{"compound": "Sn4NiCo", "space_group": "No. 166", "method": "HSE06", "heat of formation [eV atom⁻¹]": -0.05}
{"compound": "Cu2ScLuO2Te2", "space_group": "No. 99", "method": "PBEsol", "heat of formation [eV atom⁻¹]": -1.74}
{"compound": "SnZr2N", "space_group": "No. 194", "method": "MACE-MPA-0 (machine-learned potential)", "heat of formation [eV atom⁻¹]": -1.14}
{"compound": "VPbO2H", "space_group": "No. 123", "method": "PBEsol", "remark": "not the ground state; doubtful", "heat of formation [eV atom⁻¹]": -1.19}
{"compound": "ZnRh2Pt", "space_group": "I4/mmm", "method": "PBEsol", "heat of formation [eV atom⁻¹]": -0.20}
{"compound": "RuRb2O2Cl4", "space_group": "No. 139", "method": "AM05", "heat of formation [eV atom⁻¹]": -1.36}
{"compound": "KLiAl2Si2", "space_group": "P4mm", "method": "SevenNet-0 (machine-learned potential)", "heat of formation [eV atom⁻¹]": -0.14}
{"compound": "PdPtZr2Ge2", "space_group": "No. 187", "method": "PET-OMAD-S (machine-learned potential)", "heat of formation [eV atom⁻¹]": -0.88}